formula & symmetry & method & p-type Fermi surface complexity factor calculated with the HSE06 hybrid functional & HSE06 hole effective mass along the lightest direction [m0] & maximum effective mass of holes over all directions with the HSE06 hybrid functional [m0] & minimum vertical separation between the two highest valence bands near the VBM (HSE06) [eV] & assured hole Fermi surface complexity factor (HSE06) & assured HSE06 hole DOS effective mass [m0] \\
\hline
Ag2MgTe2 & P-3m1 & HSE06 & 3.4 & 0.43 & 1.20 & 0.12 & 3.4 & 1.70 \\